Simulation summary

## the gas-phase ligand exchange Cu(hfac)(vtms) + BH3 → CuH(vtms) + BH2OC(CF3)(CHC(CF3)(O)), hfac: hexafluoroacetylacetonate, vtms: vinyltrimethylsilane, SiC5H12
ωB97M-V//ωB97X-D3(BJ) results
remark: not checked against measurements
relative enthalpy ΔH of the singlet TS in step 2 of 2 at 298 K (separated reactants as zero): -54.1 kJ mol⁻¹

## W(CH3)F5 + Al(CH3)3 → W(CH3)2F4 + Al(CH3)2F (gas-phase ligand exchange)
PW6B95-D3(BJ)//ωB97X-D3(BJ) (ωB97X-V for some structures) results
remark: not checked against measurements
relative enthalpy ΔH of the singlet TS in step 2 of 2 at 298 K (separated reactants as zero): -97.5 kJ mol⁻¹